Calculated properties

* PdGe12Si16P3 (P1): DFT-r2SCAN electrons per atom (filled shells, Pd 4d) 9.2, band centre from the Fermi level (filled shells, Pd 4d) -3.80 eV, electrons per atom (filled shells, Ge 4s) 1.3, band centre from the Fermi level (filled shells, Ge 4s) -9.87 eV, electrons per atom (filled shells, Ge 4p) 2.7, band centre from the Fermi level (filled shells, Ge 4p) -4.37 eV
* Cu5ZnAl2 (P4/mmm, #123): DFT-r2SCAN electrons per atom (filled shells, Cu 3d) 9.8, band centre from the Fermi level (filled shells, Cu 3d) -3.69 eV, electrons per atom (filled shells, Zn 3d) 10, band centre from the Fermi level (filled shells, Zn 3d) -8.00 eV, electrons per atom (filled shells, Al 3p) 3.0, band centre from the Fermi level (filled shells, Al 3p) -4.03 eV
* Ca8AgN4 (I4/m, #87): DFT-r2SCAN electrons per atom (filled shells, Ag 4d) 9.9, band centre from the Fermi level (filled shells, Ag 4d) -4.34 eV, electrons per atom (filled shells, N 2p) 4.9, band centre from the Fermi level (filled shells, N 2p) -2.32 eV
* LaAgHg (P-6m2, #187): DFT-r2SCAN electrons per atom (filled shells, Hg 5d) 9.9, band centre from the Fermi level (filled shells, Hg 5d) -7.71 eV
* VCrAlC (P63mc): DFT-r2SCAN electrons per atom (filled shells, C 2p) 3.2, band centre from the Fermi level (filled shells, C 2p) -4.76 eV
* SnOF2 (P21, #4): DFT-r2SCAN electrons per atom (filled shells, F 2p) 5.6, band centre from the valence band top (filled shells, F 2p) -3.47 eV
* Ni2Pt6Ga (C2/m, #12): DFT-r2SCAN electrons per atom (filled shells, Ni 3d) 8.7, band centre from the Fermi level (filled shells, Ni 3d) -2.14 eV, electrons per atom (filled shells, Pt 5d) 9.0, band centre from the Fermi level (filled shells, Pt 5d) -3.54 eV, electrons per atom (filled shells, Ga 4s) 1.2, band centre from the Fermi level (filled shells, Ga 4s) -7.85 eV
* CsH2PO4 (P21/m): DFT-r2SCAN electrons per atom (filled shells, Cs 5p) 6.0, band centre from the valence band top (filled shells, Cs 5p) -5.77 eV, electrons per atom (filled shells, H 1s) 0.4, band centre from the valence band top (filled shells, H 1s) -7.78 eV, electrons per atom (filled shells, P 3p) 1.1, band centre from the valence band top (filled shells, P 3p) -5.05 eV
* V6SnSb (Pm-3, #200): DFT-r2SCAN electrons per atom (filled shells, V 3d) 4.1, band centre from the Fermi level (filled shells, V 3d) -1.32 eV, electrons per atom (filled shells, Sn 5s) 1.3, band centre from the Fermi level (filled shells, Sn 5s) -8.54 eV, electrons per atom (filled shells, Sn 5p) 3.2, band centre from the Fermi level (filled shells, Sn 5p) -3.29 eV
* Ba3CaPb2O6 (P-3m1, #164): DFT-r2SCAN electrons per atom (filled shells, O 2p) 5.2, band centre from the valence band top (filled shells, O 2p) -1.31 eV
* LuB2C2 (P4/mbm, #127): DFT-r2SCAN electrons per atom (filled shells, Lu 5d) 1.9, electrons per atom (filled shells, Lu 4f) 14, band centre from the Fermi level (filled shells, Lu 4f) -5.62 eV, electrons per atom (filled shells, B 2p) 2.3, electrons per atom (filled shells, C 2p) 3.4, band centre from the Fermi level (filled shells, C 2p) -5.88 eV
* Na2TbWO4(PO4) (Ibca, #73): DFT-r2SCAN electrons per atom (filled shells, Tb 5d) 1.2, band centre from the valence band top (filled shells, Tb 5d) -2.92 eV, electrons per atom (filled shells, W 5d) 3.2, band centre from the valence band top (filled shells, W 5d) -3.15 eV, electrons per atom (filled shells, P 3p) 1.0, band centre from the valence band top (filled shells, P 3p) -4.65 eV
* Sr3ScAl2O8 (C2/c): DFT-r2SCAN electrons per atom (filled shells, Sc 3d) 1.2, band centre from the valence band top (filled shells, Sc 3d) -2.36 eV, electrons per atom (filled shells, Al 3p) 0.7, band centre from the valence band top (filled shells, Al 3p) -2.66 eV, electrons per atom (filled shells, O 2p) 5.2, band centre from the valence band top (filled shells, O 2p) -1.74 eV
* Ba6Rh2AsBr3 (C2/m, #12): r2SCAN+rVV10 electrons per atom (filled shells, As 4p) 4.9, band centre from the valence band top (filled shells, As 4p) -0.75 eV, electrons per atom (filled shells, Br 4p) 5.8, band centre from the valence band top (filled shells, Br 4p) -4.35 eV
* Mg4Pd2Zn (P4/mmm, #123): DFT-r2SCAN electrons per atom (filled shells, Pd 4d) 9.7, band centre from the Fermi level (filled shells, Pd 4d) -3.26 eV, electrons per atom (filled shells, Zn 3d) 10, band centre from the Fermi level (filled shells, Zn 3d) -7.68 eV
* KIrO3 (Pn-3, #201): DFT-r2SCAN electrons per atom (filled shells, K 3p) 6.0, band centre from the Fermi level (filled shells, K 3p) -13.36 eV, electrons per atom (filled shells, Ir 5d) 6.4, band centre from the Fermi level (filled shells, Ir 5d) -4.34 eV, electrons per atom (filled shells, O 2p) 4.9, band centre from the Fermi level (filled shells, O 2p) -4.11 eV